formula	functional	zero-point correction to Eg calculated with r2SCAN phonons [meV]	ΔEg(300 K) vs. the clamped-nuclei gap (r²SCAN phonons) [meV]	rate of band-gap change with temperature around 300 K, using r2SCAN lattice dynamics [meV/K]
stannite Cu2CdSiTe4	r2SCAN's harmonic phonons, and in part a learned potential's expansion of a structure that it relaxed and DFT didn't	-30	-66	-0.172